Computed values

Al- and H-doped o-ZrO₂ (Pca2₁), Al on 3.12% of cation sites and H on 1.56% of anion sites, stress-free, one quasi-random Zr31AlO63H cell, single domain, axis 1 the long one and 3 along the polarization as counted from fluorite / r2SCAN+rVV10 (remark: not checked against measurements) / elastic constant C44: 87 GPa / elastic constant C55: 84 GPa / elastic constant C66: 121 GPa